Simulation summary

With r2SCAN+rVV10, we obtain for glassy Te68Ge24Sb8 (remark: a learned potential made the glass) a harmonic heat capacity (500 K) of 0.217 J/(g K) and a harmonic heat capacity (600 K) of 0.217 J/(g K).

With r2SCAN+rVV10, we obtain for glassy S50Te35Ge15 (remark: a learned potential made the glass) a harmonic heat capacity (500 K) of 0.337 J/(g K) and a harmonic heat capacity (600 K) of 0.340 J/(g K).

With DFT-r2SCAN, we obtain for melt-quenched amorphous Ca55Al45 (remark: a learned potential made the glass) a harmonic heat capacity (100 K) of 0.475 J/(g K), a harmonic heat capacity (150 K) of 0.590 J/(g K), a harmonic heat capacity (200 K) of 0.644 J/(g K), a harmonic heat capacity (250 K) of 0.672 J/(g K), a harmonic heat capacity (300 K) of 0.689 J/(g K) and a harmonic heat capacity (400 K) of 0.706 J/(g K).

With r2SCAN+rVV10, we obtain for glassy Te56S20Sb15Ge9 (remark: a learned potential made the glass) a harmonic heat capacity (500 K) of 0.239 J/(g K) and a harmonic heat capacity (600 K) of 0.240 J/(g K).

With r2SCAN+rVV10, we obtain for glassy Hf0.79La0.21O1.7N0.13 (remark: a learned potential made the glass) a harmonic heat capacity (500 K) of 0.320 J/(g K) and a harmonic heat capacity (600 K) of 0.330 J/(g K).

Calculations on glassy SiO2–B2O3–Al2O3 (78.8 mol% SiO2, 16.4 mol% B2O3, 4.8 mol% Al2O3) with r2SCAN+rVV10 (remark: a learned potential made the glass; the cells have voids) yield a harmonic heat capacity (100 K) of 0.281 J/(g K), a harmonic heat capacity (150 K) of 0.432 J/(g K), a harmonic heat capacity (200 K) of 0.562 J/(g K), a harmonic heat capacity (250 K) of 0.673 J/(g K), a harmonic heat capacity (300 K) of 0.769 J/(g K) and a harmonic heat capacity (400 K) of 0.918 J/(g K).

Calculations on glassy Se41Te33As26 with r2SCAN+rVV10 (remark: a learned potential made the glass) yield a harmonic heat capacity (100 K) of 0.201 J/(g K), a harmonic heat capacity (150 K) of 0.231 J/(g K), a harmonic heat capacity (200 K) of 0.244 J/(g K), a harmonic heat capacity (250 K) of 0.251 J/(g K), a harmonic heat capacity (300 K) of 0.256 J/(g K) and a harmonic heat capacity (400 K) of 0.260 J/(g K).

Calculations on glassy Te42Si41Ge17 with r2SCAN+rVV10 (remark: a learned potential made the glass) yield a harmonic heat capacity (100 K) of 0.191 J/(g K), a harmonic heat capacity (150 K) of 0.236 J/(g K), a harmonic heat capacity (200 K) of 0.263 J/(g K), a harmonic heat capacity (250 K) of 0.281 J/(g K), a harmonic heat capacity (300 K) of 0.291 J/(g K) and a harmonic heat capacity (400 K) of 0.304 J/(g K).

With r2SCAN+rVV10, we obtain for glassy Se42Ge36S22 (remark: a learned potential made the glass) a harmonic heat capacity (100 K) of 0.230 J/(g K), a harmonic heat capacity (150 K) of 0.286 J/(g K), a harmonic heat capacity (200 K) of 0.318 J/(g K), a harmonic heat capacity (250 K) of 0.336 J/(g K), a harmonic heat capacity (300 K) of 0.347 J/(g K) and a harmonic heat capacity (400 K) of 0.359 J/(g K).

With r2SCAN+rVV10, we obtain for glassy Ge47Se34Ga19 (remark: a learned potential made the glass) a harmonic heat capacity (100 K) of 0.220 J/(g K), a harmonic heat capacity (150 K) of 0.271 J/(g K), a harmonic heat capacity (200 K) of 0.296 J/(g K), a harmonic heat capacity (250 K) of 0.309 J/(g K), a harmonic heat capacity (300 K) of 0.317 J/(g K) and a harmonic heat capacity (400 K) of 0.325 J/(g K).

Calculations on glassy SnO2-ZnO (molar ratio 55:45) with r2SCAN+rVV10 (remark: a learned potential made the glass) yield a harmonic heat capacity (500 K) of 0.480 J/(g K) and a harmonic heat capacity (600 K) of 0.494 J/(g K).

Calculations on glassy Te58Ge33As9 with r2SCAN+rVV10 (remark: a learned potential made the glass) yield a harmonic heat capacity (100 K) of 0.186 J/(g K), a harmonic heat capacity (150 K) of 0.211 J/(g K), a harmonic heat capacity (200 K) of 0.222 J/(g K), a harmonic heat capacity (250 K) of 0.227 J/(g K), a harmonic heat capacity (300 K) of 0.231 J/(g K) and a harmonic heat capacity (400 K) of 0.234 J/(g K).

With r2SCAN+rVV10, we obtain for glassy Se68Sb25Ag7 (remark: a learned potential made the glass) a harmonic heat capacity (100 K) of 0.210 J/(g K), a harmonic heat capacity (150 K) of 0.239 J/(g K), a harmonic heat capacity (200 K) of 0.252 J/(g K), a harmonic heat capacity (250 K) of 0.259 J/(g K), a harmonic heat capacity (300 K) of 0.263 J/(g K) and a harmonic heat capacity (400 K) of 0.267 J/(g K).

With r2SCAN+rVV10, we obtain for amorphous Si48C24B17N11 at 2.721 g/cm³ (remark: a learned potential made the glass) a harmonic heat capacity (500 K) of 1.02 J/(g K) and a harmonic heat capacity (600 K) of 1.09 J/(g K).

Calculations on glassy Ge50Se30Si20 with r2SCAN+rVV10 (remark: a learned potential made the glass) yield a harmonic heat capacity (500 K) of 0.367 J/(g K) and a harmonic heat capacity (600 K) of 0.371 J/(g K).

Calculations on melt-quenched amorphous Co50Fe39B11 with DFT-r2SCAN (remark: a learned potential made the glass) yield a harmonic heat capacity (500 K) of 0.455 J/(g K) and a harmonic heat capacity (600 K) of 0.462 J/(g K).

With r2SCAN+rVV10, we obtain for amorphous Hf82La18 oxide (remark: a learned potential made the glass) a harmonic heat capacity (100 K) of 0.122 J/(g K), a harmonic heat capacity (150 K) of 0.178 J/(g K), a harmonic heat capacity (200 K) of 0.222 J/(g K), a harmonic heat capacity (250 K) of 0.254 J/(g K), a harmonic heat capacity (300 K) of 0.278 J/(g K) and a harmonic heat capacity (400 K) of 0.307 J/(g K).

Calculations on glassy C14H27N13Si46 (2.032 g/cm3) with r2SCAN+rVV10 (remark: a learned potential made the glass) yield a harmonic heat capacity (100 K) of 0.257 J/(g K), a harmonic heat capacity (150 K) of 0.433 J/(g K), a harmonic heat capacity (200 K) of 0.589 J/(g K), a harmonic heat capacity (250 K) of 0.722 J/(g K), a harmonic heat capacity (300 K) of 0.832 J/(g K) and a harmonic heat capacity (400 K) of 0.993 J/(g K).

Calculations on amorphous Si54Al24Y22 oxynitride with 5% N with r2SCAN+rVV10 (remark: a learned potential made the glass) yield a harmonic heat capacity (100 K) of 0.232 J/(g K), a harmonic heat capacity (150 K) of 0.364 J/(g K), a harmonic heat capacity (200 K) of 0.474 J/(g K), a harmonic heat capacity (250 K) of 0.563 J/(g K), a harmonic heat capacity (300 K) of 0.635 J/(g K) and a harmonic heat capacity (400 K) of 0.741 J/(g K).

With DFT-r2SCAN, we obtain for melt-quenched amorphous Fe70B25Ni5 (remark: a learned potential made the glass) a harmonic heat capacity (100 K) of 0.230 J/(g K), a harmonic heat capacity (150 K) of 0.334 J/(g K), a harmonic heat capacity (200 K) of 0.399 J/(g K), a harmonic heat capacity (250 K) of 0.442 J/(g K), a harmonic heat capacity (300 K) of 0.470 J/(g K) and a harmonic heat capacity (400 K) of 0.503 J/(g K).

Calculations on melt-quenched amorphous Fe65Zr20Co9Si6 with DFT-r2SCAN (remark: a learned potential made the glass) yield a harmonic heat capacity (100 K) of 0.233 J/(g K), a harmonic heat capacity (150 K) of 0.306 J/(g K), a harmonic heat capacity (200 K) of 0.343 J/(g K), a harmonic heat capacity (250 K) of 0.363 J/(g K), a harmonic heat capacity (300 K) of 0.375 J/(g K) and a harmonic heat capacity (400 K) of 0.388 J/(g K).

With r2SCAN+rVV10, we obtain for amorphous Zr55Ta31Nb7Ti7 oxide (remark: a learned potential made the glass) a harmonic heat capacity (100 K) of 0.156 J/(g K), a harmonic heat capacity (150 K) of 0.241 J/(g K), a harmonic heat capacity (200 K) of 0.307 J/(g K), a harmonic heat capacity (250 K) of 0.356 J/(g K), a harmonic heat capacity (300 K) of 0.392 J/(g K) and a harmonic heat capacity (400 K) of 0.439 J/(g K).

With r2SCAN+rVV10, we obtain for glassy S54Ge32Sn14 (remark: a learned potential made the glass) a harmonic heat capacity (500 K) of 0.423 J/(g K) and a harmonic heat capacity (600 K) of 0.427 J/(g K).

Calculations on glassy HfO2–ZrO2–Al2O3–La2O3 (60 mol% HfO2, 28.9 mol% ZrO2, 8.3 mol% Al2O3, 2.8 mol% La2O3) with r2SCAN+rVV10 (remark: a learned potential made the glass) yield a harmonic heat capacity (100 K) of 0.135 J/(g K), a harmonic heat capacity (150 K) of 0.205 J/(g K), a harmonic heat capacity (200 K) of 0.262 J/(g K), a harmonic heat capacity (250 K) of 0.304 J/(g K), a harmonic heat capacity (300 K) of 0.336 J/(g K) and a harmonic heat capacity (400 K) of 0.376 J/(g K).

Calculations on amorphous Si77B18C5 at 2.479 g/cm³ with r2SCAN+rVV10 (remark: a learned potential made the glass) yield a harmonic heat capacity (100 K) of 0.296 J/(g K), a harmonic heat capacity (150 K) of 0.472 J/(g K), a harmonic heat capacity (200 K) of 0.607 J/(g K), a harmonic heat capacity (250 K) of 0.706 J/(g K), a harmonic heat capacity (300 K) of 0.777 J/(g K) and a harmonic heat capacity (400 K) of 0.867 J/(g K).

Calculations on glassy Si0.54Zr0.25Al0.21O0.74N0.77 with r2SCAN+rVV10 (remark: a learned potential made the glass) yield a harmonic heat capacity (100 K) of 0.188 J/(g K), a harmonic heat capacity (150 K) of 0.315 J/(g K), a harmonic heat capacity (200 K) of 0.425 J/(g K), a harmonic heat capacity (250 K) of 0.517 J/(g K), a harmonic heat capacity (300 K) of 0.591 J/(g K) and a harmonic heat capacity (400 K) of 0.699 J/(g K).

Calculations on glassy Hf0.5Y0.33Zr0.17O1.29N0.36 with r2SCAN+rVV10 (remark: a learned potential made the glass) yield a harmonic heat capacity (100 K) of 0.137 J/(g K), a harmonic heat capacity (150 K) of 0.204 J/(g K), a harmonic heat capacity (200 K) of 0.256 J/(g K), a harmonic heat capacity (250 K) of 0.293 J/(g K), a harmonic heat capacity (300 K) of 0.320 J/(g K) and a harmonic heat capacity (400 K) of 0.354 J/(g K).

With r2SCAN+rVV10, we obtain for glassy SiO2-B2O3 (molar ratio 91.9:8.1) (remark: a learned potential made the glass) a harmonic heat capacity (500 K) of 0.994 J/(g K) and a harmonic heat capacity (600 K) of 1.06 J/(g K).

Calculations on glassy Ge50Te50 with r2SCAN+rVV10 (remark: a learned potential made the glass) yield a harmonic heat capacity (100 K) of 0.195 J/(g K), a harmonic heat capacity (150 K) of 0.221 J/(g K), a harmonic heat capacity (200 K) of 0.232 J/(g K), a harmonic heat capacity (250 K) of 0.238 J/(g K), a harmonic heat capacity (300 K) of 0.241 J/(g K) and a harmonic heat capacity (400 K) of 0.245 J/(g K).

Calculations on melt-quenched amorphous Ni63Si28Cu9 with DFT-r2SCAN (remark: a learned potential made the glass; some cells are partly ordered) yield a harmonic heat capacity (100 K) of 0.242 J/(g K), a harmonic heat capacity (150 K) of 0.337 J/(g K), a harmonic heat capacity (200 K) of 0.390 J/(g K), a harmonic heat capacity (250 K) of 0.422 J/(g K), a harmonic heat capacity (300 K) of 0.441 J/(g K) and a harmonic heat capacity (400 K) of 0.463 J/(g K).

Calculations on amorphous In85Si8Mg7 oxide with r2SCAN+rVV10 (remark: a learned potential made the glass) yield a harmonic heat capacity (100 K) of 0.171 J/(g K), a harmonic heat capacity (150 K) of 0.249 J/(g K), a harmonic heat capacity (200 K) of 0.309 J/(g K), a harmonic heat capacity (250 K) of 0.353 J/(g K), a harmonic heat capacity (300 K) of 0.385 J/(g K) and a harmonic heat capacity (400 K) of 0.425 J/(g K).

With r2SCAN+rVV10, we obtain for glassy Sb58Te42 (remark: a learned potential made the glass) a harmonic heat capacity (100 K) of 0.170 J/(g K), a harmonic heat capacity (150 K) of 0.186 J/(g K), a harmonic heat capacity (200 K) of 0.192 J/(g K), a harmonic heat capacity (250 K) of 0.195 J/(g K), a harmonic heat capacity (300 K) of 0.197 J/(g K) and a harmonic heat capacity (400 K) of 0.198 J/(g K).